tetragonal Sr₂SbCl in I4₁/amd
functional: r2SCAN with independent particles and G0W0's gap
difference in optical absorption threshold between polarizations: 0.40 eV
high-frequency dielectric constant ε∞ in the independent-particle approximation: 5.41
maximum theoretical power conversion efficiency (PCE) of a solar absorber layer 30 nm thick: 7.0 %
absorption coefficient at 589 nm: 0.00 per μm

orthorhombic SrTi₂O₅ in Cmcm, gap: HSE06, wavelength: 589, thickness: 500
functional: r2SCAN with independent particles and HSE06's gap
difference in optical absorption threshold between polarizations: 0.53 eV
absorption coefficient at 589 nm: 0.00 per μm
maximum theoretical power conversion efficiency (PCE) of a solar absorber layer 500 nm thick: 0.0 %
high-frequency dielectric constant ε∞ in the independent-particle approximation: 4.75
Abbe number (νd): 21.3